Task: estimate the HSE06 result for TeO3 (tellurium trioxide) (R-3c, No. 167).
Answer: calculated direct band gap 2.842 eV